Calculated properties

Calculations on interstitial Al in K₂LiAlH₆ [R3̄m, #166] (Δμ from equilibrium with the host's decomposition products) with r²SCAN with HSE06 band edges yield an energy of formation for net charge +3 with the electron chemical potential at the VBM of -2.84 eV and an energy of formation for net charge +2 with the electron chemical potential at the VBM of -0.45 eV.
With r²SCAN with HSE06 band edges, we obtain for Ti at the Al position in Rh2O3(II)-type alumina (under the most favorable growth conditions for the defect) an energy of formation for net charge 0 with the electron chemical potential at the VBM of 1.14 eV.
With r²SCAN with HSE06 band edges, we obtain for La on Ba's site in BaSi4O9 [P321] (in the growth that favours it most) (remark: further charges may be stable) an energy of formation for net charge +1 with the electron chemical potential at the VBM of -2.71 eV and an energy of formation for net charge -1 with the electron chemical potential at the VBM of 9.00 eV.
With r²SCAN with HSE06 band edges, we obtain for an Al interstitial in anatase titanium dioxide (under the most favorable growth conditions for the defect) (remark: further charges may be stable) an energy of formation for net charge 0 with the electron chemical potential at the VBM of 0.73 eV.
Calculations on Mn at the vanadium position in K₃VO₃S [P2₁/m, #11] (under the most favorable growth conditions for the defect) with r²SCAN with HSE06 band edges (remark: further charges may be stable) yield an energy of formation for net charge +2 with the electron chemical potential at the VBM of 0.87 eV, an energy of formation for net charge +1 with the electron chemical potential at the VBM of 0.44 eV, an energy of formation for net charge 0 with the electron chemical potential at the VBM of 1.14 eV and an energy of formation for net charge -1 with the electron chemical potential at the VBM of 4.37 eV.
Calculations on Mn on Au's site in K2AuP [Cmcm] (in the growth that favours it most) with r²SCAN+rVV10 with HSE06 band edges yield an energy of formation for net charge +1 with the electron chemical potential at the VBM of 0.03 eV and an energy of formation for net charge 0 with the electron chemical potential at the VBM of 0.76 eV.
With r²SCAN with HSE06 band edges, we obtain for O at the F position in Rb₂ThF₆ [P6̄2m, #189] (Wyckoff position 3f (0.22, 0, 0), growth conditions most favorable for the defect) an energy of formation for net charge +2 with the electron chemical potential at the VBM of -1.17 eV.
With r²SCAN with HSE06 band edges, we obtain for a K interstitial in gallium nitride (under the most favorable growth conditions for the defect) an energy of formation for net charge +1 with the electron chemical potential at the VBM of 5.96 eV and an energy of formation for net charge 0 with the electron chemical potential at the VBM of 9.13 eV.
With r²SCAN with HSE06 band edges, we obtain for Cd on the Zn site in Mg₆CdZnO₈ [P4/mmm, #123] (under the most favorable growth conditions for the defect) an energy of formation for net charge 0 with the electron chemical potential at the VBM of 0.90 eV.
With r²SCAN+rVV10 with HSE06 band edges, we obtain for S on the O site in kermesite (antimony oxysulfide) (2i site at (0.07, 0.91, 0.07), under the growth conditions most favorable for the defect) an energy of formation for net charge +3 with the electron chemical potential at the VBM of -1.37 eV and an energy of formation for net charge 0 with the electron chemical potential at the VBM of 0.97 eV.
Calculations on Mn at the In position in Bi₃InSn₂Se₈ [C2/m, #12] (under the most favorable growth conditions for the defect) with r²SCAN+rVV10 with HSE06 band edges (remark: further charges may be stable) yield an energy of formation for net charge +4 with the electron chemical potential at the VBM of 1.23 eV, an energy of formation for net charge +2 with the electron chemical potential at the VBM of 0.83 eV, an energy of formation for net charge 0 with the electron chemical potential at the VBM of 0.67 eV and an energy of formation for net charge -1 with the electron chemical potential at the VBM of 0.84 eV.
Calculations on Hf on the Mg site in MgHf₂O₅ [Cmcm, #63] (under the most favorable growth conditions for the defect) with r²SCAN with HSE06 band edges yield an energy of formation for net charge -4 with the electron chemical potential at the VBM of 25.36 eV.
Calculations on Mn at the W position in WSb₂O₆ [P1̄, #2] (2i site at (0.23, 0.27, 0.01), under the growth conditions most favorable for the defect) with r²SCAN with HSE06 band edges (remark: further charges may be stable) yield an energy of formation for net charge -2 with the electron chemical potential at the VBM of 5.18 eV and an energy of formation for net charge -3 with the electron chemical potential at the VBM of 6.68 eV.
Calculations on interstitial Mn in ZrO2 [Pca21] (in the growth that favours it most) with r²SCAN with HSE06 band edges yield an energy of formation for net charge +3 with the electron chemical potential at the VBM of -5.82 eV, an energy of formation for net charge +2 with the electron chemical potential at the VBM of -3.20 eV, an energy of formation for net charge +1 with the electron chemical potential at the VBM of 0.15 eV, an energy of formation for net charge 0 with the electron chemical potential at the VBM of 4.21 eV, an energy of formation for net charge -1 with the electron chemical potential at the VBM of 8.43 eV and an energy of formation for net charge -2 with the electron chemical potential at the VBM of 13.42 eV.
Calculations on Al at the Sn position in orthorhombic strontium stannate [Pnma, #62] (under the most favorable growth conditions for the defect) with r²SCAN with HSE06 band edges yield an energy of formation for net charge 0 with the electron chemical potential at the VBM of 1.80 eV.
With r²SCAN with HSE06 band edges, we obtain for interstitial Zn in Zn3BeSe4 [P-43m] (in the growth that favours it most) an energy of formation for net charge +2 with the electron chemical potential at the VBM of -0.87 eV, an energy of formation for net charge +1 with the electron chemical potential at the VBM of 1.44 eV and an energy of formation for net charge 0 with the electron chemical potential at the VBM of 3.35 eV.
With r²SCAN with HSE06 band edges, we obtain for vanadium on the Mg site in beta-magnesium pyrovanadate (2i site at (0.07, 0.29, 0.58), under the growth conditions most favorable for the defect) (remark: further charges may be stable) an energy of formation for net charge +3 with the electron chemical potential at the VBM of -6.85 eV, an energy of formation for net charge +2 with the electron chemical potential at the VBM of -5.35 eV, an energy of formation for net charge +1 with the electron chemical potential at the VBM of -2.73 eV and an energy of formation for net charge 0 with the electron chemical potential at the VBM of 0.45 eV.
Calculations on interstitial O in wolframite-type magnesium molybdate (under the most favorable growth conditions for the defect) with r²SCAN with HSE06 band edges yield an energy of formation for net charge +2 with the electron chemical potential at the VBM of 0.52 eV.
Calculations on interstitial Cu in Cu₂HgO₄ [I4₁/a, #88] (Δμ from equilibrium with the host's decomposition products) with r²SCAN with HSE06 band edges (remark: further charges may be stable) yield an energy of formation for net charge +2 with the electron chemical potential at the VBM of -0.17 eV and an energy of formation for net charge +1 with the electron chemical potential at the VBM of 0.73 eV.
With r²SCAN with HSE06 band edges, we obtain for Al on Ge's site in BaGeF6 [R-3m] (in the growth that favours it most) (remark: further charges may be stable) an energy of formation for net charge 0 with the electron chemical potential at the VBM of 0.60 eV.
With r²SCAN with HSE06 band edges, we obtain for Fe at the Zr position in orthorhombic perovskite calcium zirconate (under the most favorable growth conditions for the defect) an energy of formation for net charge +2 with the electron chemical potential at the VBM of -1.75 eV, an energy of formation for net charge +1 with the electron chemical potential at the VBM of -1.02 eV and an energy of formation for net charge 0 with the electron chemical potential at the VBM of 0.98 eV.
Calculations on vanadium at the Ti position in bismuth titanate [Pc, #7] (2a position (0.58, 0.25, 0.36), optimal growth conditions for forming this defect) with r²SCAN with HSE06 band edges yield an energy of formation for net charge 0 with the electron chemical potential at the VBM of 0.38 eV.
Calculations on W on Sb's site in ZnSb2O6 [P42/mnm] (in the growth that favours it most) with r²SCAN with HSE06 band edges (remark: further charges may be stable) yield an energy of formation for net charge +1 with the electron chemical potential at the VBM of -2.11 eV and an energy of formation for net charge 0 with the electron chemical potential at the VBM of 0.50 eV.
Calculations on Cl at the O position in barium arsenate [R3̄m, #166] (growth environment most conducive to this defect, lattice site 6c (0, 0, 0.33)) with r²SCAN with HSE06 band edges (remark: further charges may be stable) yield an energy of formation for net charge +1 with the electron chemical potential at the VBM of -1.00 eV.